Calculated properties

r2SCAN+rVV10 gives tetragonal (P42/nmc) HfO2 with Pb on 9.38% of the cation sites and compensating vacancies on 4.69% of the O sites (stress-free, one quasi-random Hf29Pb3O61 cell) (remark: the tetragonal cell is distorted, and is tetragonal only on average) a volume per cation site of 33.59 Å³.

PBEsol on HSE06 geometries gives the vanadium interstitial in silicon (Si) (charge +2, spin 3/2, about Td symmetry, nucleus: V with 10 Si at 2.47 to 2.76 Å, part of the defect and with the most spin) a net spin on the atom (in its Voronoi cell) of 1.684 electrons.

ωB97M-V//ωB97X-D3(BJ) gives gaseous TaBr (name: tantalum monobromide) (remark: a ground state's spin is unsure; not a one-electron transition, so may not be a spectrum's first strong band) a change in the anion's energy on relaxing from the neutral's geometry of -0.17 eV.

r2SCAN ΔSCF predicts that an O atom (neighbours Ga at 1.83 Å (which has 4 O), Ga at 1.92 Å (4 O), In at 2.28 Å (4 O); 2.8 Å from the defect) at an O vacancy (charge 0; the missing O was bonded to 2 In and 2 Ga; nearest metals In at 1.6 Å, Ga at 2.0 Å, Ga at 2.4 Å, In at 2.6 Å and Zn at 2.9 Å) in a-InGaZnO₄ (remark: not checked against measurements; a learned potential made the glass) has a core-level O 1s binding-energy shift (relative to its element's mean in the defect-free film) of -0.72 eV.

CCSD(T)//ωB97X-D3(BJ) gives the gas-phase oxidative-addition pathway from IrCl(CO)₂ + H₂O to IrH(OH)Cl(CO)₂ (remark: the same calculation in ωB97M-V missed its lab check on transition metals' reaction enthalpies) a reaction enthalpy at 298 K of -34.0 kJ/mol.

r2SCAN+rVV10 predicts that the reaction Mo(PhEt)2 → Mo(PhEt)* + PhEt* (Mo(PhEt)2 = bis(ethylbenzene)molybdenum) at a full inhibitor layer of pyridine (bound by pyridine → C5H4N* + ½ H2; 4.5 per nm²) on bare TiN(100) slab (slab cell with a surface area of 1.78 nm²) (remark: not checked against measurements; from a constrained structure, not a true saddle; its electronic state is in doubt) has an activation barrier (from the adsorbed state) of 8.59 eV.

a collision-limit estimate on CCSD(T)//PBE0-D3(BJ) gives the gas-phase reaction ZnH(SH) → ZnH + SH (remark: not checked against measurements) a log10 of an upper bound on the high-pressure rate constant in s⁻¹ (200 °C) of -23.8, a log10 of an upper bound on the high-pressure rate constant in s⁻¹ (300 °C) of -16.7 and a log10 of an upper bound on the high-pressure rate constant in s⁻¹ (400 °C) of -11.8.

ωB97M-V/SMD//B3LYP-D4 predicts that the aqueous oxidation of the Ge-Ge bond of GeH(SiH3)2-GeH3 (a cluster model of SiGe) by peracetic acid (3 further explicit waters, etchant at 1 mol/L, one-step oxidation) (remark: this method missed its lab check) has a Gibbs energy of the reactant complex relative to the separated reactants (25 °C) of 20.6 kJ/mol and a Gibbs energy of the product complex relative to the separated reactants (25 °C) of -321.2 kJ/mol.

rev-vdW-DF2//r2SCAN+rVV10 gives the reaction Hf(OtBu)4 → Hf(OtBu)3* + OtBu* (Hf(OtBu)4 = tetrakis(tert-butoxo)hafnium) at a full inhibitor layer of butanethiol (bound by BuSH → C4H9S* + ½ H2; 5.7 per nm²) on clean Ru(0001) (slab cell with a surface area of 1.57 nm²) (remark: not checked against measurements; a surface atom is drawn up, over an unknown barrier; from a constrained structure, not a true saddle) a transition-state energy (relative to the separated reactants) of 9.19 eV, an activation barrier (from the adsorbed state) of 9.84 eV and a shift of the transition-state energy by the inhibitor (inhibited less uninhibited surface, each at its best site) of 10.85 eV.

RPBE//r2SCAN+rVV10 predicts that a rearranged form of bare β-Ga2O3(010), after adsorbing 5.1 HBr per nm² (1.37 nm² cell) (remark: a rebuilt layer, which a real surface needn't reach) has a shift of the vacuum level from the unmodified surface (against the potential deep in the slab) of -0.41 eV.

dielectric-dependent r2SCAN hybrid on r2SCAN geometries predicts that the 90° Shockley partial in germanium (Ge) (Fd-3m) (Burgers vector 1/6⟨112⟩, line along ⟨110⟩, glide plane (111), core structure: glide set, with the single-period reconstruction, dipole array with cores 20 Å apart) (remark: the same calculation in r2SCAN missed its lab check) has a core energy above that of the lowest structure in r2SCAN of 0.048 eV/Å.

ωB97X-D3(BJ) predicts that the CrO₂Cl₂ + BH₃ → CrH(O)₂Cl + BH₂Cl ligand-exchange transition state in the gas phase (spin multiplicity 1, reaction step 1/2) has a Cr-Cl distance (bond that the reaction breaks) of 2.16 Å, a Cr-Cl Mayer bond order (bond that the reaction breaks) of 0.88, a B-H distance (bond that the reaction breaks) of 1.21 Å, a B-H Mayer bond order (bond that the reaction breaks) of 0.86, a Cr-H distance (bond that the reaction forms) of 2.43 Å and a Cr-H Mayer bond order (bond that the reaction forms) of 0.10.